DFT results

Q: What does r2SCAN give for Ir₂CoGa (space group Fm-3m, cubic)?
A: The N(EF) with SOC is 0.92 per eV per atom.